First-principles data

Q: What does transition-state theory on RPBE//r2SCAN+rVV10 give for the reaction C2H5* → H* + C2H4(g) (β-hydride elimination; the group's β H atom goes to the Si atom that bore the alkyl) at two neighbouring top atoms (Si-C2H5 and Si-H) on otherwise H-covered 4H-SiC(0001) (0.98 nm² cell) (remark: not checked against measurements)?
A: The log10(k/s⁻¹) at 1100 °C is 0.2, the log10(k/s⁻¹) at 1350 °C is 2.2 and the log10(k/s⁻¹) at 1600 °C is 3.7.

Task: estimate the ωB97M-V//ωB97X-D3(BJ) result for the reaction HfOCl⁺(g) → HfO⁺(g) + Cl(g) (remark: not checked against measurements).
Answer: E_diss at 0 K 4.52 eV

Q: What does DFT (LDA) give for Mg and Ti co-doped wurtzite AlN (8.33% and 8.33% of cation sites, respectively) ((0001) thin film under +2% biaxial strain, one quasirandom Al40Mg4Ti4N48 supercell) (remark: the same calculation in r2SCAN+rVV10 missed its lab check)?
A: The thickness-mode electromechanical coupling coefficient kt² is 21.1 %.

Q: What does DFT-r2SCAN give for Mn on Si's site in CoSi2 (space group Fm-3m) (remark: not checked against measurements; it's magnetic in only some functionals)?
A: The defect formation energy relative to the lowest-energy Mn site at the Co-rich limit where a native defect becomes spontaneous is 1.18 eV, the defect formation energy relative to the lowest-energy Mn site at the Si-rich limit where a native defect becomes spontaneous is 1.65 eV and the formation energy relative to the most stable Mn site, at the midpoint of the chemical potential range is 1.42 eV.

Task: estimate the r2SCAN + SOC + Boltzmann transport with a constant relaxation time result for NaPt3O4 (space group Pm-3n) (r2SCAN structure) (remark: the same calculation in r2SCAN missed its lab check on Hall coefficients for a constant mean free path).
Answer: ordinary low-field Hall coefficient RH at 295 K (negative for electrons) 0.756 ×10⁻¹⁰ m³/C

Q: What does scalar-relativistic MP2 give for a neutral Se atom interacting with a neutral Rb atom in vacuum (lowest-energy state found, zero impact parameter, as a function of c.m. collision energy) (remark: not checked against measurements)?
A: The closest-approach distance at 1000 eV is 0.619 Å and the closest-approach distance at 3000 eV is 0.4347 Å.

Q: What does HSE06-D3(BJ)//r2SCAN+rVV10 give for a neutral C atom on N's site in clean (10-10) surface of InN (1.61 nm² surface cell) (remark: r2SCAN+rVV10 missed its lab check)?
A: The segregation energy, 6th atomic layer → first (top) atomic layer (negative = favourable) is -0.84 eV, the ΔE_seg from layer 6 to layer 2, negative when the atom prefers layer 2 is -0.45 eV, the E_seg(6→3), negative = favourable is -0.33 eV and the energy of the atom in the fourth layer relative to the sixth layer is -0.05 eV.

Task: estimate the r2SCAN+rVV10 result for the removal of one surface atom as SiF(g) on partially F-substituted Si(111):H (one H per top Si atom, 2.6 H nm⁻² exchanged for F) (1.15 nm² surface cell) (remark: not checked against measurements; an upper bound).
Answer: energy of removal at the most favourable site found, using surface ligands where any are needed 6.30 eV

Q: What does PBEsol (partly with r2SCAN force constants) + T-matrix and Boltzmann transport give for Na at an interstitial site in corundum (alumina) (charge state +1, free-carrier scattering neglected, defect concentration 1 × 10²⁰ cm⁻³) (remark: the same calculation in r2SCAN missed its lab check on dopants that give free carriers; the defect's scattering is probably a little low)?
A: The average inverse relaxation time for phonon-defect scattering at 2 THz (force-constant change ΔK only) is 0.29 ns⁻¹, the average inverse relaxation time for phonon-defect scattering at 3 THz (force-constant change ΔK only) is 1.6 ns⁻¹, the average inverse relaxation time for phonon-defect scattering at 4 THz (force-constant change ΔK only) is 5.5 ns⁻¹, the average inverse relaxation time for phonon-defect scattering at 6 THz (force-constant change ΔK only) is 47 ns⁻¹, the average inverse relaxation time for phonon-defect scattering at 8 THz (force-constant change ΔK only) is 130 ns⁻¹ and the average inverse relaxation time for phonon-defect scattering at 12 THz (force-constant change ΔK only) is 170 ns⁻¹.

Q: What does B3LYP-D4/C-PCM with 12 explicit outer waters give for [Pb(NH3)3(H2O)2]²⁺(aq) (roughly square pyramidal, singlet)?
A: The average Pb–NH3 bond length is 2.516 Å, the average Pb–O distance to the coordinated water molecules is 2.785 Å, the number of hydrogen bonds donated to outer-sphere water molecules is 5 and the nHB accepted from outer-shell waters is 2.

Task: estimate the LC-ωPBE-D3(BJ)/SMD//B3LYP-D4 result for aqueous-phase scission of the aluminum–oxygen bond in Al(OH)2(H2O)-OAl(OH)2(H2O) (a molecular model for Al2O3) by the H2PO4⁻ ion (with 3 extra explicit water molecules and 1 M etchant, route where the new group first attaches to the metal) (remark: this method missed its lab check; includes the metal's uptake of water; the metal may hold too few waters; forms with a further bridge, which can be much lower, were left out).
Answer: free energy of the pre-reaction complex with respect to the isolated reactants at 25 °C -18.4 kJ/mol, Gibbs free energy change at 25 °C from the separated reactants to transition state 1 (Al-O bond-forming step) -3.9 kJ/mol, ΔG(INT) relative to isolated reactants (bond unbroken, new metal-bound group other than H₂O, T = 25 °C) -49.5 kJ/mol, ΔG‡(TS2) with respect to the separated reactants for Al–O bond scission at 25 °C -8.8 kJ/mol and product-complex free energy at 25 °C, referenced to the free reactants -34.6 kJ/mol

Q: What does RPBE ΔSCF on r2SCAN+rVV10 geometries give for a surface Ni atom (bonded to 4 Si, and to C and Al of the adsorbate; 0.3 Å above the adsorbate-free surface's top heavy atom) beside intact adsorbed AlMe3 on clean (010)-oriented NiSi surface (Pnma convention, b shorter than a and c) (areal coverage of 0.89 per square nanometer) (remark: its lab check passed, but had no case like this; the thin slab distorts; the surface is metastable, as it has a lower form; at best metastable, as a reacted form is lower)?
A: The Ni 2p3/2 core-level shift with respect to the substrate line is -0.53 eV.

Q: What does r2SCAN on HSE06 geometries give for N at an interstitial site in monoclinic gallium oxide (charge +1, spin 1, about Cs symmetry, nucleus: O with 3 Ga at 1.84 to 1.92 Å, 2.69 Å from the atom with the most spin, mean of 2 alike) (remark: in a test radical the isotropic part was over 25% off the all-electron value)?
A: The isotropic part of the ¹⁷O hyperfine tensor is -10.6 MHz and the axial component of the ¹⁷O hyperfine tensor, (A∥ − A_iso)/2 is -2.60 MHz.

Q: What does ωB97X-D3(BJ) give for the transition state of the gas-phase reaction Si(CH3)3(NHSi(CH3)3) + HOSiH2OSiH2OH → Si(CH3)3(OSiH2OSiH2OH) + Si(CH3)3(NH2) (singlet path; path: proton relay through the neighboring OH; second reactant: a molecular model of a pair of neighbouring silanols; surface modeled: silica)?
A: The breaking silicon–nitrogen bond distance is 1.86 Å, the Mayer bond order (MBO) of the Si–N bond being broken is 0.78, the H-O distance (shorter breaking bond) is 1.43 Å, the H-O Mayer bond order (shorter breaking bond) is 0.27, the H-O distance (longer breaking bond) is 1.76 Å and the H-O Mayer bond order (longer breaking bond) is 0.21.

Q: What does r2SCAN with half a core hole give for an O atom (neighbours Zn at 1.92 Å (which has 4 O), Zn at 1.96 Å (4 O), In at 2.27 Å (5 O), In at 2.27 Å (6 O); 2.49 Å from the defect) at an O vacancy (charge +2; the missing O was bonded to 2 In and 1 Zn; nearest metals In at 2.2 Å, Zn at 2.5 Å, Ga at 2.9 Å, In at 3.4 Å and Zn at 3.5 Å) in InGaZnO4 quenched into the amorphous state at 3 K ps⁻¹ (remark: such values missed their lab check; a learned potential made the glass)?
A: The shift in the O K-edge absorption threshold with respect to the same atom without the defect is 0.11 eV and the defect-induced shift of the same atom's O K-edge absorption centroid is -0.13 eV.

Task: estimate the rev-vdW-DF2 result for MoF5 adsorbed on the Mo(110) surface precovered with 23.2 × 10^14 B atoms/cm² (surface cell area 1.12 nm²) (remark: a ligand has nearly left the adsorbed molecule).
Answer: Bader charge on the adsorbate (net) -1.02 e, work function change upon adsorption, ΔΦ 0.65 eV and maximum harmonic vibrational wavenumber of the adsorbate 652 cm-1